DFT results

Formula  Space group  Case  Method  Remark  Result
an extra Ag atom in amorphous As2Se3  -  charge -1, Fermi level at mid-gap, mean over cells' lowest sites  HSE06 on r2SCAN geometries  not checked against measurements; a learned potential made the glass; the guest binds to a flaw of the glass in some cells  solution energy referenced to the isolated Ag atom -2.48 eV
MoSi2  I4/mmm  Cu interstitial  PBEsol on r2SCAN geometries  not checked against measurements; may not be converged with the cell's size  heat of solution of Cu from bulk copper 3.11 eV
an extra Cu atom in amorphous Ta36Si14N50  -  relaxed from the largest voids, mean over sites  DFT-r2SCAN  not checked against measurements; a learned potential made the glass; the glass settled further at some sites  heat of solution relative to bulk Cu 0.73 eV
a-Al3O3N  -  one H2 molecule, at the minimum-energy site of one simulation cell, centre 2.21 Å from the closest atom of the guest-free glass, closest contact H···Al = 2.21 Å  rev-vdW-DF2 on r2SCAN+rVV10 geometries  not checked against measurements; a learned potential made the glass; for the intact gas, which may also react with the glass  solution energy E_sol (gas-phase reference, negative = bound) 0.45 eV
CV  Fm-3m  H interstitial, H absorbed from H2 gas into its preferred site, coordinated to 1 C  PBEsol on rescaled r2SCAN geometries  not checked against measurements; run without spin, though r2SCAN would give the crystal moments  heat of solution without zero-point correction 1.52 eV; ZPE-corrected solution energy (ZPE from r2SCAN) 1.67 eV
an extra Al atom in amorphous SiO2  -  charge +2, Fermi level at mid-gap, mean over cells' lowest sites  r2SCAN+rVV10 on r2SCAN geometries  not checked against measurements; a learned potential made the glass; charge or spin leaves the guest in some cells  heat of solution relative to bulk Al 2.33 eV; solution energy referenced to the isolated Al atom -1.41 eV
interstitial Ca atom in organosilicate glass (SiCOH) with a single methyl group per Si  -  charge q = +1, EF − E_VBM = Eg/2, mean of the per-cell minimum-energy sites  DFT-r2SCAN  not checked against measurements; the glass is a bond-switching model  heat of solution relative to bulk Ca 0.05 eV; solution energy referenced to the isolated Ca atom -2.05 eV
interstitial Cu atom in amorphous hydrogenated silicon carbonitride, a-SiCN:H, containing 39 at.% H  -  charge q = +1, EF − E_VBM = Eg/2, mean of the per-cell minimum-energy sites  DD-PBE0 on r2SCAN geometries  not checked against measurements; the glass is a bond-switching model; the glass settled further in some cells  solution energy referenced to the isolated Cu atom -1.44 eV
TiAlN2  I41/amd  Ru on Ti's site, an ordered alloy  RPBE on r2SCAN geometries  not checked against measurements  dissolution energy of Ru with elemental bulk Ru and Ti as reference states 3.99 eV
Si2W  I4/mmm  Ag atom occupying a W lattice site  optB86b-vdW on r2SCAN geometries  not checked against measurements; may not be converged with the cell's size  dissolution energy of Ag with elemental bulk Ag and W as reference states 3.72 eV
a-Ga2O3  -  one H2 molecule, at the minimum-energy site of one simulation cell, centre 2.44 Å from the closest atom of the guest-free glass, closest contact H···O = 2.29 Å  r2SCAN+rVV10  not checked against measurements; a learned potential made the glass; for the intact gas, which may also react with the glass  solution energy E_sol (gas-phase reference, negative = bound) 0.03 eV; ZPE correction to the solution energy 0.11 eV
NiSi  Pnma  one N atom captured by the Ni monovacancy, N coordinated by 3 Si and 1 Ni, vacancy formation energy included, N referenced to N2 gas and removed Ni to elemental Ni  r2SCAN+rVV10 on rescaled r2SCAN geometries  not checked against measurements  heat of solution without zero-point correction 1.90 eV; ZPE-corrected solution energy (ZPE from r2SCAN) 1.93 eV
NiAl  Pm-3m  C trapped at a vacancy of Ni, C next to 1 Ni and 4 Al, including the vacancy's formation, C taken from diamond, removed Ni referred to the pure element  PBEsol on rescaled r2SCAN geometries  not checked against measurements  heat of solution without zero-point correction 3.77 eV
single Bi impurity in carbon-doped silicon oxide (SiCOH) with 25% CH2 bridging  -  charge q = +2, EF − E_VBM = Eg/2, mean of the per-cell minimum-energy sites  DFT-r2SCAN  not checked against measurements; the glass is a bond-switching model  heat of solution relative to bulk Bi 5.42 eV; solution energy referenced to the isolated Bi atom 3.14 eV
amorphous SiOCN with 11% H (modelled as Si40O40N18C10H14)  -  one Kr atom, at one cell's lowest site, centred 2.87 Å from the nearest atom of the undisturbed glass, closest contact Kr to H 2.88 Å  r2SCAN on r2SCAN+rVV10 geometries  not checked against measurements; the glass is a bond-switching model  solution energy E_sol (gas-phase reference, negative = bound) -0.09 eV
single Mo impurity in carbon-doped silicon oxide (SiCOH) with 25% CH2 bridging  -  charge q = +2, EF − E_VBM = Eg/2, mean of the per-cell minimum-energy sites  PBEsol on r2SCAN geometries  not checked against measurements; the glass is a bond-switching model  heat of solution relative to bulk Mo 7.12 eV; solution energy referenced to the isolated Mo atom 0.01 eV
Si2Ta  P6222  Zn atom occupying a Ta lattice site, rich limits from the elemental reference phases or the onset of spontaneous vacancy formation, neglecting secondary compound phases  RPBE on r2SCAN geometries  not checked against measurements  solution energy of Zn under Ta-rich conditions, relative to bulk Zn 3.51 eV; solution energy of Zn under Si-rich conditions, relative to bulk Zn 2.17 eV
Al2Cu  I4/mcm  Mn atom occupying an Al lattice site, rich limits from the elemental reference phases or the onset of spontaneous vacancy formation, neglecting secondary compound phases  RPBE on r2SCAN geometries  not checked against measurements  solution energy of Mn under Cu-rich conditions, relative to bulk Mn 0.21 eV; solution energy of Mn under Al-rich conditions, relative to bulk Mn 0.43 eV
an extra Ru atom in amorphous Zr2Al2O7  -  charge 0, mean over cells' lowest sites  r2SCAN+rVV10 on r2SCAN geometries  not checked against measurements; a learned potential made the glass  heat of solution relative to bulk Ru 3.13 eV; solution energy referenced to the isolated Ru atom -3.54 eV
amorphous SiO2 of ordinary density, built by bond switching  -  one Ar atom, at one cell's lowest site, centred 3.22 Å from the nearest atom of the undisturbed glass, closest contact Ar to O 3.24 Å  r2SCAN on r2SCAN+rVV10 geometries  not checked against measurements; the glass is a bond-switching model  solution energy E_sol (gas-phase reference, negative = bound) -0.07 eV
interstitial Mo in amorphous TiO2  -  charge q = +6, EF − E_VBM = Eg/2, mean of the per-cell minimum-energy sites  r2SCAN+rVV10 on r2SCAN geometries  not checked against measurements; a learned potential made the glass  heat of solution relative to bulk Mo -5.21 eV; solution energy referenced to the isolated Mo atom -11.20 eV
an extra Ru atom in amorphous Ta50Si20N30  -  relaxed from the largest voids, mean over sites  PBEsol on r2SCAN geometries  not checked against measurements; a learned potential made the glass  heat of solution relative to bulk Ru -0.21 eV
AlRu  Pm-3m  Ag atom occupying an Al lattice site, rich limits from the elemental reference phases or the onset of spontaneous vacancy formation, neglecting secondary compound phases  PBEsol on r2SCAN geometries  not checked against measurements  solution energy of Ag under Ru-rich conditions, relative to bulk Ag 1.99 eV; solution energy of Ag under Al-rich conditions, relative to bulk Ag 3.25 eV
interstitial Mo in organosilicate glass (SiCOH) with a CH3/Si ratio of 2/3  -  net charge 0, mean of per-cell minimum-energy sites  DFT-r2SCAN  not checked against measurements; the glass is a bond-switching model  heat of solution relative to bulk Mo 4.75 eV; solution energy referenced to the isolated Mo atom -0.87 eV